DFT results

formula & space group & case & theory & formation energy [eV] \\
\hline
Rh3Ga4 & R-3m & neutral Rh vacancy (11-fold site), 28-atom cell, Rh-rich & r²SCAN+SOC & 1.43 \\
SrGe2 & Pnma & neutral Ar interstitial, 24-atom cell, Ge-rich & GGA-PBEsol & 3.26 \\